Formula; Symmetry; Case; Theory; Remark; Result
TiS3; P21/m; Cu substituting for Ti, 1 in 8; optPBE-vdW; doubtful: the moment doesn't fit the electron count, so bands are partly filled on this k-mesh; "net spin moment of the cell 0.525 μB; largest spin moment on one atom 0.058 μB"
AlGaB4; Immm; -; PET-OMAD-S (machine-learned potential); -; energy of mixing from AlB2 and GaB2 in the P6/mmm structure 22.20 meV/atom
orthorhombic Ga2IrLa5(100) surface; Pbam, #55; 19.8 Å thick film; DFT (PBEsol); -; work function 2.6 eV
cubic CrSc2H6(111) surface; Fm-3m, #225; 3.7 Å thick film; PET-OMat-S+D3(BJ) (machine-learned potential); -; surface energy 1.3 J/m²